formula; system; theory; remark; charge state with the lowest formation energy at every Fermi level in the In0.5Ga0.5As gap [e]
an As dangling bond (backed by one As, one Ga and one In) with added H near the interface of Al2O3 on As-terminated In0.5Ga0.5As(001); 0.9 Å into the In0.5Ga0.5As from interface 1, the upper As-terminated (001) face of In0.5Ga0.5As against Al2O3; r2SCAN meta-GGA; "one site in one model; shallow levels aren't counted; a lower structure may be missing"; 0.00